- BaYMgNbO6 (space group #1): r²SCAN Ba-site Vzz -10.2 ×10²¹ V/m², (Vxx − Vyy)/Vzz at the Ba site 0.22, Ba quadrupolar coupling constant CQ (absolute value) 58.4 MHz, max. NQR freq. (Ba) 29.4 MHz, Y-site Vzz -4.59 ×10²¹ V/m², (Vxx − Vyy)/Vzz at the Y site 0.51
- YAgPb (space group #189): r²SCAN Y-4d N(EF) per eV per Y atom 0.27, Ag-4d N(EF) per eV per Ag atom 0.013, Pb-6s N(EF) per eV per Pb atom 0.002, Pb-6p N(EF) per eV per Pb atom 0.079